LaGdO2 (space group R-3m) / HSE06 / calculated energy gap 0.00 eV
cubic BaB₆ (barium hexaboride) (space group Pm3̄m, cubic) / r2SCAN / calculated energy gap 0.00 eV
Y4Rh7As6 (space group Im-3m) / r2SCAN / calculated energy gap 0.00 eV
rhombohedral SrBaO₂ (space group R3̄m, rhombohedral) / HSE06 / calculated energy gap 3.98 eV
Ca2MgO3 (space group P-3m1) / r2SCAN / calculated energy gap 4.60 eV
Hf2Ga (space group I4/mcm) / r2SCAN / calculated energy gap 0.00 eV; vs lab value: band gap = 0 eV (C16 (Al2Cu type), a metal, no gap)
monoclinic MgSiAsP (space group Cc, monoclinic) / HSE06 / calculated energy gap 1.83 eV
rhombohedral GaInAsP (space group R3m, rhombohedral) / r2SCAN+rVV10 / calculated energy gap 0.35 eV